DFT results

PBE predicts that Eu$_\text{Ga}$ in zinc-blende gallium nitride (1 of 16 replaced) (remark: doubtful) has a net spin moment of the cell of 6 μB.
PBE predicts that neutral Li$_\text{i}$ in rhombohedral NaLiNb$_{2}$O$_{6}$ in R3, No. 146 (supercell of 40 atoms) (remark: doubtful) has a net spin moment of the cell of 0.242 μB and a largest spin moment on one atom of 0.041 μB.
HSE06 predicts that N$_\text{O}$ in zinc-blende ZnO (doped with 3.7% nitrogen) has a net spin moment of the cell of 1 μB.
HSE06 predicts that a neutral Ge-on-In antisite (site 2 of 3) in GeIn3SbSe7 in P3m1 (36-atom cell) (remark: doubtful) has a net spin moment of the cell of 1 μB.
SCAN predicts that neutral F$_\text{i}$ in tetragonal Hf$_{3}$TiO$_{8}$ in I$\bar{4}$2m, No. 121 (supercell of 24 atoms) has a net spin moment of the cell of 1 μB and a largest spin moment on one atom of 0.475 μB.
PBE gives neutral V$_\text{Zn}$ in zinc blende ZnS in F$\bar{4}$3m, No. 216 (supercell of 32 atoms) (remark: doubtful: the moment doesn't fit the electron count, so bands are partly filled on this k-mesh) a net spin moment of the cell of 0.860 μB and a largest spin moment on one atom of 0.134 μB.
rSCAN gives neutral V$_\text{Na}$ in rhombohedral NaNCO in R3m, No. 160 (supercell of 32 atoms) a net spin moment of the cell of 1 μB and a largest spin moment on one atom of 0.102 μB.
PW91 predicts that Ga$_\text{Si}$ (site 5 of 5) in tetragonal SnGeSi$_{14}$ in P$\bar{4}$2m, No. 111 (1 of 28 replaced) (remark: doubtful) has a net spin moment of the cell of 0.072 μB and a largest spin moment on one atom of 0.011 μB.
LDA gives P$_\text{C}$ (site 2 of 6) in trigonal TiSiC$_{2}$ in P3m1, No. 156 (1 of 24 replaced) (remark: doubtful: the moment doesn't fit the electron count, so bands are partly filled on this k-mesh) a net spin moment of the cell of 0.875 μB and a largest spin moment on one atom of 0.078 μB.
rVV10 predicts that neutral Br$_\text{Pb}$ (site 2 of 3) in trigonal lead bromide in P3m1, No. 156 (supercell of 36 atoms) has a net spin moment of the cell of 0.952 μB and a largest spin moment on one atom of 0.214 μB.
HSE06 gives neutral V$_\text{Al}$ (site 2 of 2) in orthorhombic InAlAs$_{2}$ in Ima2, No. 46 (supercell of 32 atoms) (remark: doubtful) a net spin moment of the cell of 0.500 μB and a largest spin moment on one atom of 0.073 μB.
LDA predicts that neutral V$_\text{I}$ in rhombohedral Cs$_{3}$RbBr$_{2}$I$_{2}$ in R$\bar{3}$m, No. 166 (supercell of 32 atoms) (remark: doubtful: the moment doesn't fit the electron count, so bands are partly filled on this k-mesh) has a net spin moment of the cell of 0.552 μB and a largest spin moment on one atom of 0.067 μB.
r2SCAN predicts that Sb substituting for Zr in ZrSiO4 in Imm2 (under -1.5% of biaxial strain in the (110) plane (on the ordered crystal's own axes), 25% Sb) has a net spin moment of the cell of 1 μB and a largest spin moment on one atom of 0.225 μB.
revPBE predicts that neutral V$_\text{N}$ (next to 1 Al) in trigonal YGaAl$_{2}$N$_{4}$ in P3m1, No. 156 (supercell of 32 atoms) has a net spin moment of the cell of 1 μB and a largest spin moment on one atom of 0.203 μB.
PW91 gives neutral V$_\text{O}$ (site 4 of 7) in orthorhombic K$_{3}$B$_{2}$Ta$_{2}$NbO$_{12}$ in Amm2, No. 38 (supercell of 40 atoms) a net spin moment of the cell of 1.932 μB and a largest spin moment on one atom of 0.616 μB.
r2SCAN gives neutral V$_\text{O}$ (site 2 of 3) in trigonal CeOS in P3m1, No. 156 (supercell of 36 atoms) a net spin moment of the cell of 2 μB and a largest spin moment on one atom of 0.456 μB.
PBE+D2 gives Sr$_\text{K}$ (site 3 of 3) in rhombohedral K$_{5}$Cl$_{3}$Br$_{2}$ in R$\bar{3}$m, No. 166 (doped with 20% strontium) (remark: doubtful: the moment doesn't fit the electron count, so bands are partly filled on this k-mesh) a net spin moment of the cell of 0.611 μB and a largest spin moment on one atom of 0.067 μB.
LDA+U gives N$_\text{O}$ (site 9 of 10) in monoclinic Ta$_{2}$NbVO$_{10}$ in Pm, No. 6 (doped with 10% nitrogen) (remark: doubtful) a net spin moment of the cell of 0.143 μB and a largest spin moment on one atom of 0.074 μB.
PBE+D3(BJ) gives trigonal Ga$_{12}$SbTe$_{8}$Se$_{3}$ in P31m, No. 157 (middle dopant pair) (remark: doubtful) a net spin moment of the cell of 0.245 μB, a largest spin moment on one atom of 0.018 μB and an interaction energy of the pair (negative for attraction) of 0.166 eV.
PBE gives In$_\text{Pb}$ in rock-salt lead telluride in Fm$\bar{3}$m, No. 225 (1 of 16 replaced) (remark: doubtful) a net spin moment of the cell of 0.496 μB and a largest spin moment on one atom of 0.084 μB.
PBEsol gives Si$_\text{B}$ in a sheet of boron antimonide (1 of 16 replaced) a net spin moment of the cell of 1 μB and a largest spin moment on one atom of 0.109 μB.
PBEsol gives Y$_\text{Zr}$ (site 2 of 2) in orthorhombic HfZr$_{3}$O$_{8}$ in Pmm2, No. 25 (1 of 6 replaced) (remark: doubtful) a net spin moment of the cell of 0.415 μB and a largest spin moment on one atom of 0.066 μB.
r2SCAN predicts that neutral V$_\text{As}$ in chalcopyrite zinc germanium arsenide in I$\bar{4}$2d, No. 122 (supercell of 32 atoms) (remark: doubtful: the moment doesn't fit the electron count, so bands are partly filled on this k-mesh) has a net spin moment of the cell of 0.851 μB and a largest spin moment on one atom of 0.092 μB.
PBE predicts that a neutral Si vacancy (site 1 of 4) in SnGeSi4N8 in Pm (28-atom cell) (remark: doubtful) has a net spin moment of the cell of 4 μB and a largest spin moment on one atom of 0.309 μB.